Simulation summary

Experiment gives unstrained CuAlS2 (I-42d) a hole mass of 1.1 m_e (single crystal, heavy holes, topmost valence band V1, from exciton translation mass 1.0-1.3, exciton reflectivity analysis). With DFT-r2SCAN, we obtain for chalcopyrite copper aluminum disulfide (-0.5% biaxial strain parallel to (001)) a hole effective mass (harmonic mean over directions) of 0.870 m₀, a total energy per atom referenced to zero strain of 0.330 meV/atom and an avg. in-plane stress (+ = tension) of -0.504 GPa.

Calculations on AlFe2B2 MAB phase (+2.4% [100] uniaxial strain) with DFT-r2SCAN yield a longest center-to-vertex distance in the B coordination polyhedron of 1.759 angstrom and an average lateral strain of -0.568 %.

Calculations on Fe3Pd5 in Cmmm (spins ferromagnetic) with DFT-PBEsol yield a magnetic moment of 1.36 Bohr magnetons per atom.

Calculations on orthorhombic ReWMoNbSe8 in No. 25 (+0.75% biaxial strain parallel to (010)) with PBEsol+DMFT yield a max. long-lived d moment (PM state) of 0.142 μB, a max. instantaneous d moment of 1.767 μB and a quasiparticle mass enhancement of 1.048.